## Si [Fd-3m], Fe on Si's site at the 30° Shockley partial, Burgers vector 1/6⟨112⟩, line along ⟨110⟩, glide plane (111), core structure: glide set, with its core atoms paired along the line, one defect per 15.4 Å of line
r²SCAN results
Fe nearest-neighbour distance at the dislocation core (q = -1): 2.34 Å
net atomic charge of Fe at the dislocation core from Löwdin population analysis, charge state -1: 0.75 e
Hirshfeld-projected atomic moment of iron at the dislocation core for defect charge -1: 2.65 μB
separation between the most favourable binding site and the centre of the dislocation core in charge state -1: 2.0 Å
excess Voronoi volume, in the undecorated dislocation core, of the lowest-energy site for defect charge -1: 8.2 %